Q: What does DFT-LDA give for intermetallic MgNbCu₂ (No. 225)?
A: The mean atomic volume is 14.0 Å³ per atom.

Q: What does PET-OMAD-S (machine-learned potential) give for B2 K4 Li1 Na1 P4 (No. 8) (at a pressure of 2 GPa)?
A: The mean atomic volume is 23.3 Å³ per atom.